Task: estimate the HSE06 result for ZnGaAlGeN$_4$ in P2$_1$.
Answer: calculated smallest direct gap 3.55 eV and calculated band-gap energy (incl. SOC) 3.55 eV

Q: What does HSE06 give for garnet-type Sr$_3$Y$_2$Ge$_3$O$_{12}$?
A: The calculated smallest direct gap is 5.06 eV, the calculated band-gap energy (incl. SOC) is 5.06 eV, the volumetric mass density is 5.01 g/cc and the signed distance to the hull of all other phases (positive above) is -38 meV/atom.

Q: What does HSE06+D3 give for CsRbLiGaAs$_2$ in Pbcm?
A: The calculated smallest direct gap is 1.47 eV, the calculated band-gap energy (incl. SOC) is 1.40 eV, the volumetric mass density is 4.81 g/cc and the signed distance to the hull of all other phases (positive above) is 0 meV/atom.

Task: estimate the r2SCAN result for KTlLa4O4Te3 in C2/m.
Answer: calculated smallest direct gap 1.41 eV